Simulation summary

CoEu3O4 in Pm-3m
functional: DFT-PBEsol
net magnetic moment: 2.8 μB per atom

CaFe9Si2 in I4_1/amd
functional: DFT-PBE
net magnetic moment: 1.6 μB per atom